Calculated properties

tetragonal Ca2TaIr4Ge3 in P-4m2, No. 115 / r²SCAN / optical dielectric constant (real part, 633 nm) -1.2 / dielectric loss factor ε″ at 633 nm wavelength 19
tetragonal Cd2BiI in I-42d, No. 122 / r²SCAN+rVV10 / calculated bandgap 0.28 eV
Cs3RbTc2O8 in C2/m / r²SCAN / magnetization M 0.14 μ_B/atom
monoclinic LiAgGaF5 in C2/c, No. 15 / r²SCAN / conduction-band density-of-states effective mass 0.57 mₑ / conduction band effective density of states Nc at 300 K 1.1e+19 per cm³ / energy distance from the lowest conduction band to the next 2.82 eV / mh* 14 mₑ / hole DOS effective mass 19 mₑ / hole effective density of states (Nv) at 300 K 2.1e+21 per cm³
trigonal Fr2RbBr3 in P-3m1, No. 164 / r²SCAN+rVV10 / electron effective mass 0.36 mₑ
monoclinic K2LaSbTe4 in P2/m, No. 10 / r²SCAN+rVV10 / atomic volume 36.9 Å³/atom
monoclinic MgV2O4 in Cm, No. 8 / r²SCAN+U / shortest V–O distance 1.92 Å / shortest Mg–O distance 1.96 Å
orthorhombic Cs2ZrTe3 in Cmcm, No. 63 / r²SCAN+rVV10 / band gap pressure coefficient -124 meV/GPa / calculated derivative of the band gap with respect to ln V 2.02 eV / calculated hydrostatic deformation potential of the lowest direct gap (dE/d ln V) 2.02 eV / bulk modulus 16.4 GPa